DFT results

We ran r2SCAN+rVV10 on a film of rhombohedral RbLaO₂(0001) on trigonal MgBr₂(0001) and found that its work of separation is 0.148 J/m^2, its minimum atom–atom distance between film and substrate is 3.73 Å and its interface dipole Δ is -0.369 eV.
When a film of hexagonal Na₃Sb(0001) on monoclinic Y₂SiO₅(11-1), lattice match 2 is calculated with r2SCAN+rVV10, the work of separation is 0.953 J/m^2, the minimum atom–atom distance between film and substrate is 2.20 Å and the interface dipole Δ is 0.298 eV.
When a film of cubic RuAl(110) on cubic PbSe(100) is calculated with r2SCAN+rVV10 (remark: this method failed a lab check: work of separation), the work of separation is 1.66 J/m^2.
We ran r2SCAN+rVV10 on Pm-3m TiIr3(110) on Pnma Sb2S3(100), fit 2 (remark: this method failed a lab check: work of separation) and found that its work of separation is 2.57 J/m^2.
When P-62m Pd2Si(0001) on P63/mmc AlTi4N3(0001) is calculated with r2SCAN+rVV10, the work of separation is 4.63 J/m^2, the minimum atom–atom distance between film and substrate is 2.57 Å and the work function difference (Pd₂Si minus AlTi₄N₃) is -0.202 eV.
We ran r2SCAN+rVV10 on a film of GaSe(0001) (P6₃/mmc) on cubic Rb₂S(111) and found that its work of separation is 0.177 J/m^2, its minimum atom–atom distance between film and substrate is 3.52 Å and its interface dipole Δ is 0.836 eV.
We ran r2SCAN+rVV10 on a film of trigonal Pr₂O₃(0001) on tetragonal SnO₂(100) and found that its work of separation is 1.62 J/m^2, its minimum atom–atom distance between film and substrate is 2.06 Å and its interface dipole Δ is -2.50 eV.
We ran r2SCAN+rVV10 on a film of eulytite-type Bi₄Ge₃O₁₂(110) on rhombohedral NaLuS₂(10-11) and found that its work of separation is 1.15 J/m^2, its minimum atom–atom distance between film and substrate is 2.08 Å and its interface dipole Δ is 0.105 eV.
We ran r2SCAN+rVV10 on P6/mmm MgB2(10-11) on Fm-3m NiO(100), fit 2 (remark: this method failed a lab check: work of separation) and found that its work of separation is 2.18 J/m^2.
We ran r2SCAN+rVV10 on a film of cubic Ar(100) on tetragonal Zr₃GeO₈(001) and found that its work of separation is 0.178 J/m^2, its minimum atom–atom distance between film and substrate is 3.53 Å and its interface dipole Δ is -0.395 eV.
When Fm-3m Ir(100) on P21/c SrNb2O6(010), fit 4 is calculated with r2SCAN+rVV10 (remark: this method failed a lab check: work of separation), the work of separation is 1.43 J/m^2.
We ran r2SCAN+rVV10 on I4/mmm Pt2Si(100) on F-43m GaSb(100) (remark: this method failed a lab check: work of separation) and found that its work of separation is 1.73 J/m^2.
When a film of tetragonal FePt(101) on rhombohedral Sr₃P₂O₈(0001) is calculated with r2SCAN+rVV10 (remark: this method failed a lab check: work of separation), the work of separation is 1.02 J/m^2.
We ran r2SCAN+rVV10 on a film of hexagonal CaIn₂P₂(0001) on cubic SrF₂(111) and found that its work of separation is 0.400 J/m^2, its minimum atom–atom distance between film and substrate is 3.32 Å and its interface dipole Δ is 0.349 eV.
We ran r2SCAN+rVV10 on a film of D03 Fe₃Al(100) on tetragonal Cu₂CdSiTe₄(001) (remark: this method failed a lab check: work of separation) and found that its work of separation is 1.99 J/m^2.
We ran r2SCAN+rVV10 on a film of orthorhombic AlGaN₂(110) [wurtzite (10-10)] on zircon-type YVO₄(110), lattice match 2 and found that its work of separation is 1.61 J/m^2, its minimum atom–atom distance between film and substrate is 1.80 Å and its interface dipole Δ is 0.354 eV.